Calculated properties

compound, system, functional, remark, result
splitting of CH₂OH* into CH₂* + OH* on the mixed aluminum/cobalt-terminated CoAl(110) surface, -, r²SCAN+rVV10//rev-vdW-DF2, the same calculation in rev-vdW-DF2 missed its lab check; the slab's lower magnetic state isn't used, activation energy from the adsorbed reactant 0.13 eV
O dangling bond (backed by one Ge) near the interface of GeO2 on Ge(001), "5.0 Å into the amorphous GeO2 from interface 2, total charge 0, reaction: O-H + H′2 → O-H′ + HH′", r²SCAN + transition-state theory with a kT/h prefactor, one path at one site in one model; not checked against measurements, "decadic logarithm of the forward rate constant in 1/s, corrected for zero-point energy, at 125 °C -22.0; decadic logarithm of the forward rate constant in 1/s, corrected for zero-point energy, at 400 °C -7.5; base-10 logarithm of the reverse rate constant (s⁻¹) including zero-point energy at 125 °C -22.0; base-10 logarithm of the reverse rate constant (s⁻¹) including zero-point energy at 400 °C -7.5"
the gas-phase dissociation ZnH(CF3)⁻ → Zn(CF3) + H⁻, -, ωB97M-V//ωB97X-D3(BJ), not checked against measurements, reaction energy for dissociation at 0 K 2.91 eV
unsupported (100) nanosheet comprising 4 cationic layers of t-HfO₂ (P42/nmc), "indexed on a 3.6 × 3.6 × 5.2 Å cell, bare", one-shot HSE06 on r²SCAN+rVV10 orbitals and geometries, "not checked against measurements; the film left that phase as it relaxed, and what it became depends on the search", "surface excess energy per unit area relative to the parent crystal, averaged over both sides 1.120 J/m²; energy measured from that of the bulk P21/c monoclinic structure 797.9 meV per cation"